Computed values

Compound, Space group, Functional, Result
Y2CaTe3, "Immm, no. 71", DFT-PBEsol, density 5.78 g/cc; DOS at EF 0.44 per eV per atom
SnHg2F6, "P-1, no. 2", DFT-PBEsol, density 6.95 g/cc
WNb2SrSe6, "P-62m, no. 189", r2SCAN+rVV10, density 6.37 g/cc; cohesive energy per atom 5.18 eV/atom
Ti3Pt, Pm-3n, DFT-r2SCAN, density 8.75 g/cc; energy relative to the most stable decomposition products -118 meV atom⁻¹; DOS at EF 0.73 per eV per atom